First-principles data

r²SCAN predicts that a nearest-neighbor O_C–O_i pair in 4H-carborundum (P63mc) (4H polytype, charge 0, C1 but nearly Cs symmetry, atom: one of the defect's two O, with 2 Si as neighbours) has an Einstein frequency along the stiffest axis (all other atoms fixed) of 998 cm⁻¹, a single-atom vibrational frequency along the axis of intermediate stiffness with all other atoms frozen of 536 cm⁻¹ and a ν̃_E (softest axis, all other atoms fixed) of 316 cm⁻¹. r²SCAN gives a nearest-neighbor B_Si–C_i pair in diamond cubic elemental silicon (Fd-3m) (charge 0, C2v symmetry, atom: the defect's B, with 1 C and 2 Si as neighbours) an Einstein frequency along the stiffest axis (all other atoms fixed) of 872 cm⁻¹, a single-atom vibrational frequency along the axis of intermediate stiffness with all other atoms frozen of 610 cm⁻¹ and a ν̃_E (softest axis, all other atoms fixed) of 396 cm⁻¹. r²SCAN gives a nearest-neighbor Si_Hf–H_i pair in monoclinic hafnium(IV) oxide (P21/c) (charge +1, C1 symmetry, atom: the defect's H, with 1 O and 1 Hf as neighbours) an Einstein frequency along the stiffest axis (all other atoms fixed) of 3178 cm⁻¹, a single-atom vibrational frequency along the axis of intermediate stiffness with all other atoms frozen of 1068 cm⁻¹ and a ν̃_E (softest axis, all other atoms fixed) of 793 cm⁻¹. RPBE at r2SCAN's lattice predicts that a nearest-neighbor Zr_Si–O_i pair in alpha-quartz silicon(IV) oxide (P3221) (charge 0, C1 symmetry, atom: the defect's O, with 1 O and 1 Zr as neighbours) has an Einstein frequency along the stiffest axis (all other atoms fixed) of 592 cm⁻¹. RPBE at r2SCAN's lattice predicts that Be on B's site next to C on N's site in BN (F-43m) (charge 0, C3v symmetry, atom: the defect's C, with 3 B and 1 Be as neighbours) has an Einstein frequency along the stiffest axis (all other atoms fixed) of 967 cm⁻¹. r²SCAN gives a nearest-neighbor Si_N–V_N pair in β-trisilicon tetranitride (charge +1, C1 symmetry, atom: the defect's Si, with 1 N and 3 Si as neighbours) an Einstein frequency along the stiffest axis (all other atoms fixed) of 532 cm⁻¹, a single-atom vibrational frequency along the axis of intermediate stiffness with all other atoms frozen of 520 cm⁻¹ and a ν̃_E (softest axis, all other atoms fixed) of 350 cm⁻¹. r²SCAN predicts that Si on Ga's site next to a vacancy of O in InGaZnO4 (P2/m) (Ga and Zn ordered in rows, charge +1, C1 but nearly Cs symmetry, atom: the defect's Si, with 4 O as neighbours) has an Einstein frequency along the stiffest axis (all other atoms fixed) of 655 cm⁻¹, a single-atom vibrational frequency along the axis of intermediate stiffness with all other atoms frozen of 634 cm⁻¹ and a ν̃_E (softest axis, all other atoms fixed) of 615 cm⁻¹. r²SCAN predicts that a nearest-neighbor C_O–Cu_i pair in α-aluminum(III) oxide (R-3c) (charge -1, C1 symmetry, atom: the defect's C, with 4 Al and 1 Cu as neighbours) has an Einstein frequency along the stiffest axis (all other atoms fixed) of 960 cm⁻¹, a single-atom vibrational frequency along the axis of intermediate stiffness with all other atoms frozen of 864 cm⁻¹ and a ν̃_E (softest axis, all other atoms fixed) of 686 cm⁻¹.